Within r2SCAN with HSE06 band edges, a N-on-Zn antisite defect in Zn$_4$P$_6$ON$_{12}$ [#217] is found to have a charge-state transition level (2+/+) referenced to the VBM of 0.78 eV, a charge-state transition level (2+/+) under the CBM of 3.85 eV, a charge-state transition level (+/0) referenced to the VBM of 1.24 eV, a charge-state transition level (+/0) under the CBM of 3.40 eV, a charge-state transition level (0/−) referenced to the VBM of 2.02 eV and a charge-state transition level (0/−) under the CBM of 2.62 eV.
Within r2SCAN+rVV10, a (1 1 0) slab of PdNF [#2] (PdNF-terminated, with PdNF beneath) is found to have a workfunction of 5.26 eV.
Within HSE06, a F dopant on a S site in HfS$_3$ [#63] (Wyckoff 4c, x = 0, y = 0.72, z = 0.25) is found to have a charge-state transition level (+/−) referenced to the VBM of 1.44 eV and a charge-state transition level (+/−) under the CBM of 0.35 eV.
Within r2SCAN+U, a (11$\bar{2}$0) slab of Sr$_3$MnSi$_2$O$_8$ [#164] (terminated by 2 O, with Sr$_3$MnSi$_2$O$_4$ beneath) is found to have a local moment on the manganese atoms nearest the surface of 3.84 μB.
Within r2SCAN, a defect pair of an Al dopant on a Si site and a C dopant on a Si site in beta-Si$_3$N$_4$ is found to have a lowest energy found relative to the nearest-neighbour configuration for defects 3.89 Å apart in charge state -1 of 0.24 eV.
Within r2SCAN with HSE06 band edges, an I dopant on a Te site in cubic RuTe$_2$ (under the most favorable growth conditions for the defect) is found to have an E$_{form}$ (E$_F$ at midgap) of 0.91 eV.
A (1 0 0) slab of Sr$_4$AlNbO$_8$ [#14] (Sr-terminated, with O beneath, from the bulk band edges) was studied in HSE06, where its electron affinity χ equals -0.46 eV.
The (110) surface of V4Co5Sb5 [I-4] (ending in half a plane of Sb over Co, from the bulk band edges) was studied in HSE06, where its ionization energy equals 5.01 eV.
A N dopant on an O site in BaCl$_2$·H$_2$O [#62] was studied in r2SCAN with HSE06 band edges, where its PL band width W(300 K) for electron capture by the 0 state equals 0.69 eV.
A (0 0 1) slab of Sc$_6$Ni$_5$ [#71] (Sc$_2$Ni-terminated, with Sc$_2$Ni and Ni beneath and, on the other side, Sc$_2$Ni-terminated, with Ni beneath) was studied in r2SCAN, where its γ$_{avg}$ equals 1.36 J/m2 and its average tensile surface stress (τ$_{11}$ + τ$_{22}$)/2 equals 1.2 N/m.
Ar migration by the interstitial mechanism in HfSiO4 (zircon-type, charge 0) was studied in HSE06 (remark: this method missed its lab check), where its E$_m$ along [0 0 1] equals 0.02 eV.
A vacant Se site in ordered AgGaSe$_{0.5}$S$_{1.5}$ [#5] was studied in r2SCAN with HSE06 band edges, where its no. of unpaired e⁻ (charge +2) equals 0.00, its no. of unpaired e⁻ (charge 0) equals 0.00, its no. of unpaired e⁻ (charge -1) equals 1 and its no. of unpaired e⁻ (charge -2) equals 0.00.
Within r2SCAN, a neutral Cr vacancy in Cr [Im-3m] (Cr-rich) is found to have a ΔE$_f$ of 2.89 eV. When Cr (bcc, Im-3m) is measured, the vacancy formation energy is 2 eV.
A defect pair of an Al dopant on a Zn site and a Sn dopant on an In site in InGaZnO$_4$ [#10] (alloy with ordered site occupancy) was studied in HSE06 (remark: shallow levels aren't counted), where its lowest-energy charge state throughout the bandgap equals 2 e.
Within r2SCAN, the (110) surface of CeIr2 [Fd-3m] (ending in half a plane of Ir over CeIr) is found to have an isotropic surface stress f (tensile positive) of 0.9 N/m.
Within r2SCAN, a single gallium impurity atom in L21 Co$_2$FeAl (remark: it replaces Al; with a chemical potential of -1.12 eV for the replaced atom) is found to have a solution energy E$_{sol}$ (elemental solute reference) of -0.56 eV.
A (0 1 0) slab of PdN$_2$Se [#63] (Se-terminated, with 2 Pd beneath and, on the other side, terminated by 2 N, with 2 N beneath) was studied in r2SCAN+rVV10, where its γ$_{avg}$ equals 0.063 J/m2, its cleavage energy equals 7.9 meV/Å^2 and its average tensile surface stress (τ$_{11}$ + τ$_{22}$)/2 equals 0.1 N/m.
A defect pair of a substitutional B dopant and a substitutional Bi dopant in Si was studied in HSE06 (remark: shallow levels aren't counted), where its lowest-energy charge state throughout the bandgap equals 0 e.
A (0 1 0) slab of Rb$_2$ZnBr$_4$ [#62] (Br-terminated, with Rb$_2$ZnBr$_2$ beneath, from the bulk band edges) was studied in r2SCAN+rVV10, where its electron affinity χ equals 2.59 eV.
A defect pair of a La dopant on a Hf site and a La dopant on a Hf site in o-HfO$_2$ [#29] was studied in r2SCAN, where its charge-state transition level (0/2−) referenced to the VBM equals 0.20 eV.
Within HSE06, a (0 0 1) slab of stannite Cu$_2$FeSnS$_4$ (terminated by a half-occupied layer of Cu, with 2 S beneath, from the bulk band edges) is found to have an ionization energy of 5.53 eV.
Within r2SCAN, the (10-11) surface of CoPdSb2 [P-3m1] (ending in Co over Sb) is found to have a workfunction of 3.94 eV.
Within r2SCAN with HSE06 band edges, a P-on-Ga antisite defect in ordered Ga$_{0.25}$Al$_{0.75}$P [#215] is found to have an E$_{ZPL}$ (electron capture, initial charge +2) of 1.18 eV, a relaxation energy for electron capture in charge state +2 of 0.25 eV, an average phonon energy for electron capture in charge state +2 of 39 meV, a lower bound on the HR factor for electron capture at charge +2 of 6.3, a classical energy barrier to non-radiative electron capture by the defect in charge state +2 of 0.88 eV and a peak photon energy emitted if electron capture by the +2 charge state is radiative of 0.93 eV.
Within r2SCAN with HSE06 band edges, interstitial H in Ag3AuSe2 [I4132] (in the growth that favours it most) is found to have a ΔE$_f$(q = +1) with the Fermi energy at the VBM of 1.03 eV, a ΔE$_f$(q = 0) with the Fermi energy at the VBM of 1.91 eV and a ΔE$_f$(q = -1) with the Fermi energy at the VBM of 2.98 eV.